Formula, Symmetry, System, Method, Work function [eV]
tetragonal CaNi2Si2, "I4/mmm, No. 139", "(100) facet, film thickness 6.0 Å", DFT-LDA, 3.92